Calculated properties

Zr$_3$RhCo$_2$Ga$_3$(10-10) surface [P-62m], 12.0 Å thin film by GGA-PBEsol -> surface energy 2.28 J/m²
Ti$_3$AgS$_6$(11-20) surface [R-3], 11.7 Å thin film by PET-MAD-S 1.6 (machine-learned potential) -> surface energy 0.50 J/m²
Ti$_3$RuPd$_4$(1 1 0) surface [P4/mmm], 4.5 Å thin film by BEEF-vdW (remark: doubtful: it includes the strain energy of another functional's geometry) -> surface energy 1.66 J/m²
ordered AlP$_{0.8}$Sb$_{0.2}$(1 0 0) surface [I-4], 17.7 Å thin film by GGA-PBEsol -> surface energy 1.35 J/m²
CaY2Ag6 [P6/mmm], (10-10) surface, 14.0 Å film by GGA-PBEsol -> surface energy 1.18 J/m²
Au$_2$Sn(1 0 1) surface [I4/mmm], 17.0 Å thin film by r²SCAN+SOC (remark: doubtful: it includes the strain energy of another functional's geometry) -> surface energy 0.59 J/m²
HfNi$_4$P$_2$(0 0 1) surface [P4$_2$/mnm], 8.8 Å thin film by r²SCAN -> surface energy 2.12 J/m²
FePt$_3$(10-10) surface [P6$_3$/mmc], 9.5 Å thin film by MACE-MPA-0 (machine-learned potential) -> surface energy 1.75 J/m²
TiTa2WN4 [P3m1], (11-20) surface, 5.8 Å film by r²SCAN+D3(BJ)+SOC (remark: doubtful: it includes the strain energy of another functional's geometry) -> surface energy 3.48 J/m²
TaW$_2$(0 0 1) surface [C2/m], 6.1 Å thin film by vdW-DF-cx (remark: doubtful: it includes the strain energy of another functional's geometry) -> surface energy 4.01 J/m²
ordered Hf$_{0.5}$Zr$_{0.5}$Ga(1 1 0) surface [I4$_1$md], 4.1 Å thin film by MACE-MPA-0 (machine-learned potential) (remark: doubtful) -> surface energy 1.54 J/m²
CaLaAsSe [R3m], (11-20) surface, 8.6 Å film by HSE -> surface energy 0.95 J/m²